Simulation summary

At the HISS level, CoZn3 (I4/mmm) shows an electronic DOS in a window of about ±0.2 eV centered on the Fermi energy of 0.319 states/eV per atom and a ⟨v$_{F}$⟩ of 6.677 10⁵ m/s.
At the optPBE-vdW level, CdVO$_{3}$ (#140) shows an electronic DOS in a window of about ±0.2 eV centered on the Fermi energy of 0.475 states/eV per atom, a spin polarization P close to the Fermi level of 72.01 % and a largest local magnetic moment (spin contribution) of 0.953 Bohr magnetons.
According to PBEsol, Cu$_{3}$In$_{2}$Bi (#38) has an electronic DOS in a window of about ±0.2 eV centered on the Fermi energy of 0.338 states/eV per atom.
According to r2SCAN+rVV10, GeSi2C2 (R3m) (on the lattice of SnSi2C2) has an electronic DOS in a window of about ±0.2 eV centered on the Fermi energy of 0.111 states/eV per atom.
At the PBEsol level, Mg$_{5}$Pd$_{4}$Pt (#123) (remark: doubtful) shows an electronic DOS in a window of about ±0.2 eV centered on the Fermi energy of 0.255 states/eV per atom.
According to r2SCAN, Hf$_{5}$Sc$_{2}$N$_{3}$ (#166) (fixed Hf$_{5}$Tl$_{2}$N$_{3}$ cell) has an electronic DOS in a window of about ±0.2 eV centered on the Fermi energy of 0.593 states/eV per atom.
At the PBEsol level, TiPtAl$_{2}$ (#11) shows an electronic DOS in a window of about ±0.2 eV centered on the Fermi energy of 0.552 states/eV per atom.
At the r2SCAN level, Zr$_{5}$NbC$_{2}$As$_{2}$ (#38) (remark: doubtful) shows an electronic DOS in a window of about ±0.2 eV centered on the Fermi energy of 0.351 states/eV per atom.
At the PBEsol level, Au$_{2}$SnSb (#123) (uniaxial strain ε = -0.8% along [110]) shows an electronic DOS in a window of about ±0.2 eV centered on the Fermi energy of 0.434 states/eV per atom, a ⟨v$_{F}$⟩ of 11.64 10⁵ m/s, an E$_{strain}$ of 0.850 meV per atom and a σ (uniaxial, tension positive) of -1.520 GPa.
According to r2SCAN, MoPt2-type VNi$_{2}$ (under +4.5% shear between [010] and [100]) has an electronic DOS in a window of about ±0.2 eV centered on the Fermi energy of 0.818 states/eV per atom, a ⟨v$_{F}$⟩ of 3.626 10⁵ m/s, an E$_{strain}$ of 10.11 meV per atom and a stress in shear of 6.471 GPa.
At the r2SCAN level, beta-diniobium carbide (#162) (uniaxial strain ε = -3% along [11-20]) shows an electronic DOS in a window of about ±0.2 eV centered on the Fermi energy of 0.415 states/eV per atom, an E$_{strain}$ of 12.89 meV per atom and a σ (uniaxial, tension positive) of -9.460 GPa.
At the PBEsol level, Y$_{3}$C$_{2}$ (#166) (at a pressure of 1 GPa) shows an electronic DOS in a window of about ±0.2 eV centered on the Fermi energy of 0.389 states/eV per atom.
At the PBEsol level, Mg$_{2}$Ni$_{2}$Al (#71) (under +6.75% shear between [001] and [100]) shows an electronic DOS in a window of about ±0.2 eV centered on the Fermi energy of 0.436 states/eV per atom, an E$_{strain}$ of 10.30 meV per atom and a stress in shear of 3.234 GPa.
At the PBEsol level, Ca$_{3}$LaS$_{4}$ (#65) shows an electronic DOS in a window of about ±0.2 eV centered on the Fermi energy of 0.240 states/eV per atom.
At the PBEsol+D3(BJ) level, D03 Cu$_{3}$Sn (at a pressure of 12 GPa) shows an electronic DOS in a window of about ±0.2 eV centered on the Fermi energy of 0.192 states/eV per atom and a ⟨v$_{F}$⟩ of 13.32 10⁵ m/s.
At the r2SCAN+D3(BJ) level, VPt2SSe5 (P3m1) shows an electronic DOS in a window of about ±0.2 eV centered on the Fermi energy of 0.389 states/eV per atom, a spin polarization P close to the Fermi level of 64.17 % and a largest local magnetic moment (spin contribution) of 1.584 Bohr magnetons.